DFT results

formula	symmetry	theory	remark	result
O5 Ru1 W1	Pmma	CHGNet 0.3.0 (machine-learned potential)	-	GH 37.91 GPa; VRH Young's modulus 104.5 GPa; isotropic Poisson ratio (VRH) 0.379; longitudinal acoustic velocity (polycrystalline average) 5.532 km s⁻¹; vt (polycrystal) 2.444 km s⁻¹; θD from the mean sound velocity 343.7 K
B2NP	P-4m2	PET-OMat-S (machine-learned potential)	-	GH 193.8 GPa; VRH Young's modulus 449.9 GPa; elastic stiffness coefficient c11 477.4 GPa; elastic stiffness coefficient c12 50.37 GPa; elastic stiffness coefficient c13 113.1 GPa; elastic stiffness coefficient c33 483.6 GPa
As2 Ni7 Te1	I4/mmm	PET-OMat-S (machine-learned potential)	-	GH 31.24 GPa; VRH Young's modulus 87.57 GPa; elastic stiffness coefficient c11 214.4 GPa; elastic stiffness coefficient c12 97.96 GPa; elastic stiffness coefficient c13 132.9 GPa; elastic stiffness coefficient c33 175.5 GPa
ordered Al₀.₅Ga₁.₅TiO₅	Cm	MACE-MPA-0 (machine-learned potential)	-	GH 66.03 GPa; VRH Young's modulus 173.5 GPa; Γ-point frequency of the computational cell's topmost phonon branch 820.5 cm^-1; alloy formation enthalpy from the Cmcm parent compounds Al₂TiO₅ and Ga₂TiO₅ 3.448 meV/atom; isotropic Poisson ratio (VRH) 0.314; longitudinal acoustic velocity (polycrystalline average) 7.327 km s⁻¹
Co3PdNi2	P4/mmm	EAM (force field)	-	GH 64.11 GPa; VRH Young's modulus 171.4 GPa; elastic stiffness coefficient c11 277.3 GPa; elastic stiffness coefficient c12 95.68 GPa; elastic stiffness coefficient c13 155.5 GPa; elastic stiffness coefficient c33 206.2 GPa
Al9 Ti2 W1	Fmmm	PET-OMAD-S (machine-learned potential)	-	GH 88.87 GPa; VRH Young's modulus 212.2 GPa; Γ-point frequency of the computational cell's topmost phonon branch 380.7 cm^-1; alloy formation enthalpy from the I4/mmm parent compounds TiAl₃ and WAl₃ -17.11 meV/atom; isotropic Poisson ratio (VRH) 0.194; longitudinal acoustic velocity (polycrystalline average) 7.014 km s⁻¹
ordered Cd₀.₂₅Zn₀.₇₅Se₀.₇₅Te₀.₂₅	P3m1	PET-OMat-S (machine-learned potential)	-	GH 19.20 GPa; VRH Young's modulus 50.61 GPa; elastic stiffness coefficient c11 69.31 GPa; elastic stiffness coefficient c12 33.07 GPa; elastic stiffness coefficient c13 29.93 GPa; elastic stiffness coefficient c33 96.75 GPa
ordered ZrI₂.₅Cl₀.₅	Amm2	PET-OMat-S+D3(BJ) (machine-learned potential)	-	GH 8.33 GPa; VRH Young's modulus 20.80 GPa; isotropic Poisson ratio (VRH) 0.249
ordered Ni₅Al₀.₅In₂.₅	Immm	MACE-MPA-0 (machine-learned potential)	-	GH 44.76 GPa; VRH Young's modulus 120.5 GPa; Γ-point frequency of the computational cell's topmost phonon branch 346.6 cm^-1; alloy formation enthalpy from the Cmmm parent compounds Ni₅Al₃ and Ni₅In₃ 4.931 meV/atom; isotropic Poisson ratio (VRH) 0.346; longitudinal acoustic velocity (polycrystalline average) 4.648 km s⁻¹
As3 B8 P5	Cm	PET-MAD-S 1.6 (machine-learned potential)	-	GH 143.4 GPa; VRH Young's modulus 329.2 GPa; Γ-point frequency of the computational cell's topmost phonon branch 789.6 cm^-1; alloy formation enthalpy from the P63mc parent compounds BP and BAs 15.45 meV/atom; isotropic Poisson ratio (VRH) 0.148; estimated Vickers hardness (empirical correlation) 21.65 GPa
Ag8 Au2 In1	C2/m	SevenNet-0 (machine-learned potential)	-	GH 13.03 GPa; VRH Young's modulus 37.35 GPa; isotropic Poisson ratio (VRH) 0.433; longitudinal acoustic velocity (polycrystalline average) 3.132 km s⁻¹; vt (polycrystal) 1.077 km s⁻¹; θD from the mean sound velocity 138.0 K
Ag3 Pd1 Sn2 Zr2	Pn3̄m	MACE-MPA-0 (machine-learned potential)	-	GH 18.76 GPa; VRH Young's modulus 53.35 GPa; Γ-point frequency of the computational cell's topmost phonon branch 190.9 cm^-1; isotropic Poisson ratio (VRH) 0.422
Bi1 Pd8 Sb3 Sr4	Fmm2	PET-OMat-S (machine-learned potential)	-	GH 17.14 GPa; VRH Young's modulus 45.61 GPa; Γ-point frequency of the computational cell's topmost phonon branch 183.7 cm^-1; alloy formation enthalpy from the Pmmn parent compounds SrPd₂Bi and SrPd₂Sb 0.372 meV/atom; isotropic Poisson ratio (VRH) 0.331; longitudinal acoustic velocity (polycrystalline average) 2.993 km s⁻¹
Po1 S1 Se1 Te1 Zn4	I4̄	PET-MAD-S 1.6 (machine-learned potential)	-	GH 25.30 GPa; VRH Young's modulus 65.62 GPa; Γ-point frequency of the computational cell's topmost phonon branch 267.2 cm^-1; alloy formation enthalpy from the I4̄2m parent compounds Zn₄SSeTe₂ and Zn₄SSePo₂ 3.002 meV/atom; isotropic Poisson ratio (VRH) 0.297; longitudinal acoustic velocity (polycrystalline average) 3.886 km s⁻¹
Cd6 Mg1 Se1 Te6	R3m	PET-OMat-S (machine-learned potential)	-	GH 13.39 GPa; VRH Young's modulus 35.69 GPa; elastic stiffness coefficient c11 56.61 GPa; elastic stiffness coefficient c12 26.35 GPa; elastic stiffness coefficient c13 22.99 GPa; elastic stiffness coefficient c33 62.07 GPa
Cu3 Sb1 Sn1	P2₁/m	PET-OMat-S (machine-learned potential)	-	GH 17.90 GPa; VRH Young's modulus 50.13 GPa; Γ-point frequency of the computational cell's topmost phonon branch 178.6 cm^-1; isotropic Poisson ratio (VRH) 0.400; longitudinal acoustic velocity (polycrystalline average) 3.624 km s⁻¹; vt (polycrystal) 1.477 km s⁻¹
Br6 Dy1 Li1 Rb2	P4/mmm	PET-OMat-S (machine-learned potential)	-	GH 7.88 GPa; VRH Young's modulus 20.30 GPa; elastic stiffness coefficient c11 24.39 GPa; elastic stiffness coefficient c12 8.54 GPa; elastic stiffness coefficient c13 9.93 GPa; elastic stiffness coefficient c33 42.98 GPa
Br6 Cd1 In1 Rb1	P312	MACE-MPA-0+D3(BJ) (machine-learned potential)	-	GH 5.25 GPa; VRH Young's modulus 13.90 GPa; elastic stiffness coefficient c11 33.24 GPa; elastic stiffness coefficient c12 17.79 GPa; elastic stiffness coefficient c13 10.32 GPa; elastic stiffness coefficient c33 9.52 GPa
ordered Sn₀.₂₅Ge₀.₂₅Si₀.₅C	I4̄	GGA-PBEsol	-	GH 145.0 GPa; VRH Young's modulus 346.7 GPa; elastic stiffness coefficient c11 322.9 GPa; elastic stiffness coefficient c12 122.3 GPa; elastic stiffness coefficient c13 125.2 GPa; elastic stiffness coefficient c33 319.0 GPa
Cl6 La1 Na3	R3̄	SevenNet-0+D3(BJ) (machine-learned potential)	-	GH 8.72 GPa; VRH Young's modulus 22.95 GPa; elastic stiffness coefficient c11 28.24 GPa; elastic stiffness coefficient c12 13.52 GPa; elastic stiffness coefficient c13 17.04 GPa; elastic stiffness coefficient c33 38.12 GPa
Ag1 Mo1 Pt2	P4/mmm	EAM (force field)	-	GH 40.50 GPa; VRH Young's modulus 111.8 GPa; elastic stiffness coefficient c11 256.8 GPa; elastic stiffness coefficient c12 101.0 GPa; elastic stiffness coefficient c13 133.4 GPa; elastic stiffness coefficient c33 171.5 GPa
ordered Sr₀.₅Ca₀.₅AgAs	P3̄m1	GGA-PBEsol	-	GH 33.83 GPa; VRH Young's modulus 85.13 GPa; elastic stiffness coefficient c11 139.4 GPa; elastic stiffness coefficient c12 60.13 GPa; elastic stiffness coefficient c13 28.01 GPa; elastic stiffness coefficient c33 66.63 GPa
Ge1 H1 In1 Sr1	P3m1	r2SCAN meta-GGA	-	GH 33.70 GPa; VRH Young's modulus 81.00 GPa; elastic stiffness coefficient c11 118.4 GPa; elastic stiffness coefficient c12 34.43 GPa; elastic stiffness coefficient c13 19.49 GPa; elastic stiffness coefficient c33 56.00 GPa
Ag1 Co2 F8 Ni1	Cmmm	GGA-PBEsol	not the ground state	GH 26.30 GPa; VRH Young's modulus 72.90 GPa; largest on-site spin moment 2.780 μB; isotropic Poisson ratio (VRH) 0.386; longitudinal acoustic velocity (polycrystalline average) 5.330 km s⁻¹; vt (polycrystal) 2.298 km s⁻¹
Co2 Fe8 Si1	C2/m	PET-OMat-S (machine-learned potential)	-	GH 82.49 GPa; VRH Young's modulus 211.4 GPa; isotropic Poisson ratio (VRH) 0.281; longitudinal acoustic velocity (polycrystalline average) 5.861 km s⁻¹; vt (polycrystal) 3.233 km s⁻¹; θD from the mean sound velocity 477.5 K
N2 S2 Se1 Y4	C2/m	PET-MAD-S 1.6+D3(BJ) (machine-learned potential)	-	GH 44.52 GPa; VRH Young's modulus 111.2 GPa; isotropic Poisson ratio (VRH) 0.249; longitudinal acoustic velocity (polycrystalline average) 5.452 km s⁻¹; vt (polycrystal) 3.151 km s⁻¹; θD from the mean sound velocity 373.5 K
Co2 Cu1 F8 Sr1	Cmmm	MACE-MPA-0 (machine-learned potential)	-	GH 24.49 GPa; VRH Young's modulus 64.71 GPa; isotropic Poisson ratio (VRH) 0.321; longitudinal acoustic velocity (polycrystalline average) 4.791 km s⁻¹; vt (polycrystal) 2.460 km s⁻¹; θD from the mean sound velocity 337.2 K
Ni2 O5 Y2	P4₂/m	PET-MAD-S 1.6 (machine-learned potential)	-	GH 69.70 GPa; VRH Young's modulus 183.7 GPa; elastic stiffness coefficient c11 262.1 GPa; elastic stiffness coefficient c12 114.0 GPa; elastic stiffness coefficient c13 94.37 GPa; elastic stiffness coefficient c33 396.2 GPa
Al2 Co3 Cu1	P4mm	PET-OMat-S (machine-learned potential)	-	GH 78.95 GPa; VRH Young's modulus 203.5 GPa; elastic stiffness coefficient c11 214.1 GPa; elastic stiffness coefficient c12 129.0 GPa; elastic stiffness coefficient c13 138.7 GPa; elastic stiffness coefficient c33 202.2 GPa
Mo8 Ta3	C2/m	EAM (force field)	-	GH 105.9 GPa; VRH Young's modulus 277.6 GPa; isotropic Poisson ratio (VRH) 0.311; longitudinal acoustic velocity (polycrystalline average) 5.617 km s⁻¹; vt (polycrystal) 2.943 km s⁻¹; θD from the mean sound velocity 387.5 K
ordered In₀.₆Al₀.₄Sb₀.₂As₀.₈	Cm	MACE-MPA-0+D3(BJ) (machine-learned potential)	-	GH 23.45 GPa; VRH Young's modulus 62.45 GPa; Γ-point frequency of the computational cell's topmost phonon branch 347.9 cm^-1; isotropic Poisson ratio (VRH) 0.332; estimated Vickers hardness (empirical correlation) 3.541 GPa; longitudinal acoustic velocity (polycrystalline average) 4.299 km s⁻¹
F3 H5 Lu8 O8	R3m	SevenNet-l3i5 (machine-learned potential)	-	GH 54.74 GPa; VRH Young's modulus 143.8 GPa; Γ-point frequency of the computational cell's topmost phonon branch 1285 cm^-1; alloy formation enthalpy from the R3̄m parent compounds LuOF and LuOH 27.23 meV/atom; isotropic Poisson ratio (VRH) 0.314; longitudinal acoustic velocity (polycrystalline average) 4.715 km s⁻¹